{"formula": "Ge (111)–Rh3Se8 interface", "xc": "r2SCAN meta-GGA", "γ_int [J/m2]": 0.33}
{"formula": "Ge (110)–Ti3SiC2 interface", "xc": "r2SCAN meta-GGA", "γ_int [J/m2]": -0.60}
{"formula": "InP (001)–PdIn interface", "xc": "r2SCAN meta-GGA", "γ_int [J/m2]": 0.85}
{"formula": "SiGe (001)–PdTe interface", "xc": "r2SCAN meta-GGA", "γ_int [J/m2]": 0.53}
{"formula": "Si (001)–Al interface", "xc": "r2SCAN meta-GGA", "γ_int [J/m2]": 1.01}
{"formula": "H-terminated diamond (001)–Mg interface", "xc": "r2SCAN meta-GGA", "γ_int [J/m2]": 0.79}
{"formula": "HfSi2 on 6H-SiC(000-1)", "xc": "r2SCAN meta-GGA", "γ_int [J/m2]": 1.69}
{"formula": "Si (110)–Y3Si5 interface, with Sc segregation", "xc": "r2SCAN meta-GGA", "γ_int [J/m2]": 0.34}
{"formula": "CdTe (110)–TaB2 interface", "xc": "r2SCAN meta-GGA", "γ_int [J/m2]": 1.20}
{"formula": "Ca on β-Ga2O3(100)", "xc": "r2SCAN meta-GGA", "γ_int [J/m2]": -5.14}
{"formula": "O-terminated diamond (110)–Cu3Se2 interface", "xc": "r2SCAN meta-GGA", "γ_int [J/m2]": 2.11}
{"formula": "TiSi on Si(110), with segregated C", "xc": "r2SCAN meta-GGA", "γ_int [J/m2]": 1.56}
{"formula": "diamond (001)–TaPd3 interface", "xc": "r2SCAN meta-GGA", "γ_int [J/m2]": 4.33}
{"formula": "AlGaAs2 (001)–MoIr3 interface", "xc": "r2SCAN meta-GGA", "γ_int [J/m2]": 1.42}
{"formula": "In2AsP (001)–Nb interface", "xc": "r2SCAN meta-GGA", "γ_int [J/m2]": -0.77}
{"formula": "AlGaN2 (0001)–HfC interface", "xc": "r2SCAN meta-GGA", "γ_int [J/m2]": -1.17}
{"formula": "Si (001)–WSi2 interface, with B segregation", "xc": "r2SCAN meta-GGA", "γ_int [J/m2]": 1.69}
{"formula": "ZnO (0001)–HfZn2 interface", "xc": "r2SCAN meta-GGA", "γ_int [J/m2]": -1.40}
{"formula": "GaN (10-10)–YNi interface", "xc": "r2SCAN meta-GGA", "γ_int [J/m2]": -0.88}
{"formula": "HfAl3 on SiGe(001)", "xc": "r2SCAN meta-GGA", "γ_int [J/m2]": 0.76}
{"formula": "Si (001)–Li interface", "xc": "r2SCAN meta-GGA", "γ_int [J/m2]": -0.25}
{"formula": "Ga2AsSb (001)–ScNiSi interface", "xc": "r2SCAN meta-GGA", "γ_int [J/m2]": 0.42}
{"formula": "V2Ga5 on InGaP2(001)", "xc": "r2SCAN meta-GGA", "γ_int [J/m2]": 0.81}
{"formula": "AlGaAs2 (001)–CuGa2 interface", "xc": "r2SCAN meta-GGA", "γ_int [J/m2]": 0.83}
{"formula": "VB2 on Si(001)", "xc": "r2SCAN meta-GGA", "γ_int [J/m2]": 1.77}
{"formula": "GaAs (001)–YSn3 interface", "xc": "r2SCAN meta-GGA", "γ_int [J/m2]": 0.01}
{"formula": "YRh2 on c-BN(001)", "xc": "r2SCAN meta-GGA", "γ_int [J/m2]": 3.48}
{"formula": "InP (001)–NbO interface", "xc": "r2SCAN meta-GGA", "γ_int [J/m2]": -0.35}
{"formula": "ZnTe (110)–ScSb interface", "xc": "r2SCAN meta-GGA", "γ_int [J/m2]": -0.25}
{"formula": "ZnS (110)–ScSi interface", "xc": "r2SCAN meta-GGA", "γ_int [J/m2]": -1.14}
{"formula": "Ca5Ge3 on SiGe(001)", "xc": "r2SCAN meta-GGA", "γ_int [J/m2]": 0.16}
{"formula": "AlN (0001)–ErAu interface", "xc": "r2SCAN meta-GGA", "γ_int [J/m2]": 0.99}